First-principles data

Compound, Symmetry, Functional, Remark, Result
In3TeSeS2, P-1, mBEEF, doubtful: it includes the strain energy of another functional's geometry, excess enthalpy over a mechanical mixture of C2/m In3Se2S2 and C2/m In3Te2S2 5.127 meV per atom
TiSiC2, R3m, HSE, -, computed direct band gap 1.912 eV
MnPt12In3, P4/mmm, r²SCAN, -, mean density of states in a window of roughly ±0.4 eV centred on E_F 0.667 states/eV per atom; spin polarisation in the vicinity of the Fermi level 8.46 %; highest spin moment of any atom 4.139 Bohr magnetons
RbTeS2, P1, MGGAC, -, computed E_g 1.9 eV